Simulation summary

| Compound | Case | Theory | Remark | Trap depth E_c − E_t (+1/-1) [eV] | Trap level E_t − E_v (+1/-1) [eV] |
|---|---|---|---|---|---|
| N on O's site in amorphous InGaZnO4 (cooled at 3 K/ps) | at an O site originally bonded to Ga at 1.85 Å, Zn at 1.97 Å, Zn at 2.14 Å, In at 2.21 Å | HISS | a learned potential made the glass; not checked against measurements, and a related check on crystals missed; one site in one model; includes a lasting rearrangement of the glass | 1.47 | 1.98 |